compound & symmetry & system & method & remark & result \\
\hline
a Ga vacancy with added 3 H near the interface of Al2O3 on GaN(0001) & - & 0.8 Å into the GaN from interface 1, the Ga face, (0001), of GaN against Al2O3 & HSE06 & one site in one model; the defect moves or rebonds away from this site; includes a wider rearrangement of the stack; not checked against measurements & passivation energy referenced to molecular H2 (negative = exothermic, EF at mid-gap of GaN) -6.78 eV \\
cubic ordered Ga0.75Al0.25P & P-43m & aluminum-site germanium (Ge_Al), ordered compound, μi set to the pure elements & r²SCAN with HSE06 band edges & not checked against measurements & formation energy with the Fermi level at midgap 1.61 eV; favoured charge state with the Fermi energy at the middle of the band gap 1 e \\
Pt_6 cluster on 1L-MoTe2 & - & lowest-energy structure found, unreacted with the surface & rev-vdW-DF2 & the same calculation in r2SCAN+rVV10 missed its lab check; rests on an intact structure that is metastable against reacting with the surface & average adatom–adatom binding energy per atom of the cluster, isolated-adatom reference (positive = attractive) 0.63 eV; E_(N−1) + E1 − EN (adsorbed clusters and isolated adatom) 0.88 eV; E_f/atom, referenced to the bulk metal 1.76 eV; energy required to break up into separate 4- and 2-atom clusters on the surface 1.60 eV; energy required to break up into separate 3- and 3-atom clusters on the surface 2.05 eV \\
[Cd(C2H4NO2)2(H2O)2] dissolved in water & - & distorted octahedral, singlet, ligand bound by 2 amine N and 2 carboxyl O; ligand, in any protonation state: glycinate & ωB97M-V/SMD//B3LYP-D4 with no outer waters & - & lowest Wiberg bond order from Cd to the ligand's amine N 0.16; highest Cd–amine N Wiberg bond index to the ligand 0.17; minimum Wiberg bond order between Cd and a carboxyl O of the ligand 0.10; Cd–O(ligand carboxyl) Wiberg bond order (max.) 0.12; Wiberg bond order between Cd and coordinated water 0.07 \\
(101)-oriented alpha-cristobalite SiO2 with 4.9 Q3 Si-OH surface sites per nm² & - & band of the wag of NH2 bonded to Mo (one mode per cell) at the reacting site after the step O-MoOCl3* + NH3 → O-MoOCl2(NH2)* + HCl (earlier: MoOCl4 binds at O-H and loses Cl as HCl), lateral cell size 1.6 nm² & PBEsol & such values missed their lab check in r2SCAN+rVV10; the product may have lower forms & harmonic vibrational frequency 845 cm^-1 \\
bare Mo(110) & - & I atom (in I3Ti; bonded to Ti, and to 3 Mo of the surface; one of 3 alike) of reacted TiI4 (split into I3Ti (on Mo) and I (on Mo)), coverage 0.89 per nm² & r²SCAN+rVV10 & other products may be lower & d(I–Ti) 3.12 Å; length of the shortest bond from iodine to surface molybdenum 2.87 Å; maximum I–Mo bond distance to the substrate 2.95 Å; perpendicular height above the outermost heavy atom of the adsorbate-free substrate 2.4 Å \\
wurtzite InN & - & indium-site boron (B_In), defect charge +1, spin moment 1 μB, off-site B configuration, n_def = 1×10²⁰ cm⁻³, scattering by free carriers excluded & r²SCAN + T-matrix and Boltzmann transport & this method missed its lab check on dopants that give free carriers; leaves out scattering by the defect's spin or reorientation & average phonon-defect relaxation rate 1/τ at 0.5 THz, mass mismatch only 0.016 ns⁻¹; average phonon-defect relaxation rate 1/τ at 1 THz, mass mismatch only 0.24 ns⁻¹; average phonon-defect relaxation rate 1/τ at 1.5 THz, mass mismatch only 1.1 ns⁻¹; average phonon-defect relaxation rate 1/τ at 2 THz, mass mismatch only 3.0 ns⁻¹; average phonon-defect relaxation rate 1/τ at 3 THz, mass mismatch only 22 ns⁻¹; average phonon-defect relaxation rate 1/τ at 4 THz, mass mismatch only 52 ns⁻¹ \\
hexagonal Co & P6_3/mmc & freestanding 2.38 nm (0001) film, number of atomic layers N = 12 & r²SCAN on rescaled PBEsol geometries & - & max. site magnetic moment 1.88 μ_B; lowest site magnetic moment (largest moment taken as positive) 1.80 μ_B; sum of local magnetic moments per 12-atom cell 21.84 μ_B \\
gas-phase ion-pair formation e⁻ + SiMe3(hfac) → SiMe2(hfac)⁺ + CH3⁻ + e⁻ & - & hfac: hexafluoroacetylacetonato & PBE0-D3(BJ)//ωB97X-D3(BJ) & not checked against measurements & Eth (thermochemical, 0 K) 8.55 eV \\
InAlP2 (P-4m2) with Cd on 12.5% of the Al sites (1.4×10²¹ cm⁻³) & - & ordered alloy, periodic array of neutral dopants, at the undoped r2SCAN lattice, no spin-orbit coupling & r2SCAN & the same calculation in HSE06 missed its lab check & rigid-band c-axis hole optical mass of the dopant-free host at the same carrier concentration 0.723 m_e; optical mass m*_opt normal to c (undoped host, rigid bands, same hole concentration) 0.680 m_e \\
the gas-phase protolysis Ti(N(CH3)2)4 + (CH3)2NNH2 → Ti(CH3N(CH3)NH)(N(CH3)2)3 + HN(CH3)2 & - & - & ωB97M-V//ωB97X-D3(BJ) & - & κ_Eckart (highest TS, 100 °C) 2.6; κ_Eckart (highest TS, 200 °C) 1.8; κ_Eckart (highest TS, 300 °C) 1.5; κ_Eckart (highest TS, 400 °C) 1.3 \\
Cp adsorbed on Al-terminated D023-ZrAl3(110) & - & - & r²SCAN+rVV10//rev-vdW-DF2 & the same calculation in rev-vdW-DF2 missed its lab check & reaction energy of formation from gaseous CH4 and gaseous H2 5.58 eV \\
4H-SiC & - & silicon-site sulfur (S_Si), 4H polytype, charge 0, Cs symmetry, local vibrational mode: the highest of 4 found about its light atoms, mostly of atoms other than the defect's S, in a phonon gap & r2SCAN & its lab check passed, but had no case like this & harmonic frequency 720 cm^-1; harmonic vibrational wavenumber after ³²S → ³⁴S isotopic substitution at the S atom of the defect 719 cm^-1 \\
F at the (210)[001] Σ5 STGB of bcc W & - & solute in place of W, solute density per area 1.11 nm⁻² & LAK + Landauer transport & the same calculation in r2SCAN missed its lab check on pure metals' clean boundaries; the functionals differ widely on the added resistance; may not be converged & ΔγGB (specific resistance change from the clean GB) -0.020 fΩ m²; areal resistance 1.57 fΩ m²; electron reflection coefficient R (mean) 54.0 %; G/A (Landauer) 0.3437 ×10¹⁵ S/m² \\
bare amorphous Al2O3 & - & C atom (bonded to 3 H and Si; one of 3 alike) of intact adsorbed SiMe3(NMe2), coverage 0.90 per nm² & HSE06 ΔSCF on r²SCAN+rVV10 geometries & not checked against measurements; one small patch, and a learned potential made the glass; at best metastable, as a reacted form is lower & C 1s core-level shift (CLS) from the C site with 3 H and one Si as nearest neighbors in an isolated DMATMS molecule 0.61 eV \\
a shorted capacitor of wurtzite Al0.86B0.14N (0001) between Ta-ended TaN(111) electrodes & - & 8 cation planes thick, ordered alloy with zigzag chains of the rarer cation, rock-salt TaN strained to fit the film, single domain & TASK on r²SCAN+rVV10 geometries & the same calculation in HSE06 missed its lab check; an interface reacted & n-type Schottky barrier with polarisation pointing away from the interface 2.85 eV; Schottky barrier for electrons ΦBn (P toward the contact) 2.94 eV; hole SBH at the interface on the tail side of the polarization vector 3.28 eV; hole Schottky barrier height with polarization pointing toward the interface 3.19 eV \\
cubic Y2O3 & - & complex formed by yttrium-site silicon and the hydrogen interstitial (Si_Y–H_i), charge +2, C1 symmetry, local vibrational mode: the 5th highest of 7 & r2SCAN & its lab check passed, but had no case like this & change in harmonic wavenumber when the defect's silicon-28 atom is replaced by silicon-30 -11.1 cm^-1 \\
a-InZnO (In:Zn = 1:3) & - & O atom (bonded to 4 Zn; 3.96 Å from the defect) at an O vacancy (charge 0; the missing O was bonded to 4 Zn; nearest metals Zn at 1.2 Å, Zn at 1.5 Å, Zn at 2.6 Å, Zn at 3.0 Å and Zn at 3.0 Å) & r2SCAN & such values missed their lab check; a learned potential made the glass; it may ionize in a larger cell; includes a lasting rearrangement of the glass & electric quadrupole coupling constant C_Q of the O-17 nucleus -1.64 MHz; electric field gradient asymmetry parameter 0.57 \\
Ta2C & P-3m1 & Cl migration by the interstitial mechanism, at rest Cl takes a site of C and pushes that atom out & PBEsol on rescaled r²SCAN geometries & not checked against measurements; the lowest interstitial has a host atom off its site, which may take a high barrier to reach; in the undisturbed crystal it would dissolve less, bind to vacancies more strongly and perhaps move faster; one hop wasn't confirmed by a DFT saddle, so a barrier may be higher; reaching this path from the most stable site may cost more & migration energy for three-dimensional diffusion excluding zero-point energy 3.86 eV; activation energy for three-dimensional migration including r2SCAN zero-point energy 3.85 eV \\
amorphous In-Ga oxide (In:Ga = 1:1) & - & O atom (bonded to 4 In; 2.37 Å from the defect) at an O vacancy holding one H (charge +1; as H on metal; the missing O was bonded to 3 In and 1 Ga; nearest metals In at 2.5 Å, In at 2.5 Å, In at 2.7 Å, Ga at 2.7 Å and In at 3.0 Å) & r2SCAN & not checked against measurements; a learned potential made the glass; includes a lasting rearrangement of the glass; without the cell's charged background, about 0.2 eV higher per unit of positive charge; with the core hole its sign may differ & O 1s binding energy shift without final-state effects, relative to the O average in the defect-free film -0.14 eV; initial-state contribution to the O 1s binding energy shift, referenced to the same atom with no defect present -0.31 eV \\
bare CoSi2(111), ending in a Si-Co-Si trilayer & - & surface Co atom (bonded to 7 Si, and to In of the adsorbate; 0.6 Å below the adsorbate-free surface's top heavy atom) beside intact adsorbed InMe3, coverage 0.91 per nm² & PBEsol ΔSCF on r²SCAN+rVV10 geometries & its lab check passed, but had no case like this; at best metastable, as a reacted form is lower & Co 2p3/2 chemical shift referenced to the substrate's own Co 2p3/2 line -0.24 eV \\
a-InGaO (In:Ga = 1:2) & - & Ga atom (bonded to 4 O; 3.85 Å from the defect) at interstitial H (charge -1; as H on metal; nearest metals Ga at 1.7 Å, Ga at 1.9 Å, In at 3.3 Å, Ga at 3.4 Å and Ga at 3.4 Å) & LAK on r²SCAN geometries & such values missed their lab check; a learned potential made the glass; usually not the lowest form at this charge & ⁷¹Ga QCC (C_Q) 22.9 MHz \\
m-ZrO2 & - & complex formed by oxygen-site fluorine and zirconium-site titanium (F_O–Ti_Zr), charge -1, spin 1, on the O site with 3 Zr at a mean 2.09 Å, about C1 symmetry, nucleus: O with 3 Zr at 2.12 to 2.20 Å and 1 Ti at 2.29 Å, 2.29 Å from the atom with the most spin & PBEsol on HSE06 geometries & - & ¹⁷O hyperfine coupling (Axx + Ayy + Azz)/3 2.12 MHz; anisotropic ¹⁷O hyperfine coupling constant b (A∥ = a + 2b) 0.60 MHz; Voronoi atomic spin population ρ 0.024 electrons \\
amorphous mixed oxide of indium, gallium and zinc in the atomic proportions 2:1:3 & - & O atom (neighbours Zn at 1.89 Å (which has 3 O), Zn at 1.89 Å (4 O), In at 2.00 Å (5 O); 2.52 Å from the defect) at an O vacancy holding one H (charge -1; as H on metal; the missing O was bonded to 2 In and 2 Zn; nearest metals Zn at 1.7 Å, In at 1.8 Å, Zn at 2.0 Å, In at 2.4 Å and In at 3.5 Å) & r²SCAN ΔSCF & not checked against measurements; a learned potential made the glass; it may ionize in a larger cell; metals trap two of the electrons, and in HSE06 such forms are almost never as stable as charge +1; without the cell's charged background, about 0.2 eV higher per unit of positive charge & O 1s binding energy relative to the average for oxygen in the defect-free film -0.53 eV \\
a shorted capacitor of wurtzite Al0.67Sc0.33N (0001) on Pt(111) and under Au(111) & - & 8 cation planes thick, ordered alloy with zigzag chains of the rarer cation, fcc Pt and fcc Au strained to fit the film, abrupt single-domain model & PBEsol on r²SCAN+rVV10 geometries & not checked against measurements & difference in average electron barrier height of the two interfaces (polarization up minus down) -0.54 eV; [E(P↑) − E(P↓)]/A -0.21 J/m² \\
bare Ge(100), with buckled dimers (p(2×2)) & - & reaction InMe3 → InMe2* + Me* (dissociative adsorption), 1.28 nm² slab cell & r²SCAN+rVV10 & this method missed its lab check on barriers; no saddle was found & Ea (relative to the path's starting point) 0.00 eV \\
organosilicate glass (SiCOH) with 25% of its bridges as Si-CH2-Si (Si32C16O48H32 model) & - & reaction Si-O + CH3OH → Si-OCH3 + H-O of one molecule with one Si-O bond, at a typical Si–O–Si linkage of 143°, breaking bond 1.62 Å, target Si bonded to 3 O and 1 C, leaving O to 2 Si & rev-vdW-DF2 on r²SCAN+rVV10 geometries & the same calculation in r2SCAN+rVV10 missed its lab check on reaction energies; the glass is a bond-switching model; other bonds change too & E(product) − E(empty glass) − E(free molecule) 1.15 eV \\
reaction Ru(acac)2(CO)2* + H* → Ru(acac)(CO)2* + Hacac* on Ru/Si-terminated CsCl-type RuSi(110) & - & Hacac: acetylacetone (enol), acac: acetylacetonate & RPBE//rev-vdW-DF2 & this method puts whole depositions too far uphill & ΔEr (each adsorbed species calculated separately) -1.25 eV \\
amorphous InGaZnO4 bearing OH, reconstructed and then loaded with 5.2 HCl per square nanometre & - & recoil ejection of H2O from the surface, H2O with no covalent bonds to the surface and its O 1.08 Å below the highest atom, kicked as a whole along the outward normal with 1.122 eV, 1.16 nm² cell, 0 K, single trajectory & r²SCAN molecular dynamics & may be off, as the trajectory didn't conserve energy well; a learned potential made the glass & sum of the sphere-projected local magnetic moments on the H2O at 16.3 fs 0.00 μ_B; sum of the sphere-projected local magnetic moments on the H2O at 34.3 fs 0.00 μ_B; sum of the sphere-projected local magnetic moments on the H2O at 55.3 fs 0.00 μ_B; sum of the sphere-projected local magnetic moments on the H2O at 79.3 fs 0.00 μ_B; sum of the sphere-projected local magnetic moments on the H2O at 106.3 fs 0.00 μ_B; sum of the sphere-projected local magnetic moments on the H2O at 134.8 fs 0.00 μ_B \\
[Ce(H2O)8]³⁺ + CHO2⁻ ⇌ [Ce(CHO2)(H2O)7]²⁺ + H2O in water & - & ligand, in any protonation state: formate & r²SCAN-D4/SMD//B3LYP-D4 with no outer waters & the same calculation in ωB97M-V/SMD missed its lab check; the method's mean absolute error on like measurements is 10.1 log units; Ce's f orbital was held fixed, which can move it by several kJ/mol & log10 of the stability constant at 25 °C 6.8 \\
CaF2(111) & - & reaction Ca* + TMEDA(g) → Ca(TMEDA)* (TMEDA = tetramethylethylenediamine) at a top Ca atom (originally bonded to 7 F), 1.52 nm² cell & rev-vdW-DF2//r²SCAN+rVV10 & not checked against measurements & ligand-uptake reaction energy -0.79 eV \\
amorphous mixed oxide of indium, gallium and zinc in the atomic proportions 5:1:6 & - & O atom (bonded to 1 In and 2 Zn; 3.81 Å from the defect) at interstitial H (charge +1; as a hydroxyl; nearest metals Ga at 2.4 Å, In at 2.6 Å, Zn at 2.9 Å, In at 3.1 Å and In at 3.2 Å) & r2SCAN & such values missed their lab check; a learned potential made the glass; the sign means little, as η is near 1 & electric quadrupole coupling constant C_Q of the O-17 nucleus -3.14 MHz; electric field gradient asymmetry parameter 0.92 \\